Calculated properties

Task: estimate the PBEsol result for Cd2SnO4 (Pbam).
Answer: calculated smallest direct gap 0.313 eV

Q: What does PET-OMAD-S (machine-learned potential) give for Al4AsN3 (P-43m, No. 215)?
A: The volume is 13.1 Å³/atom.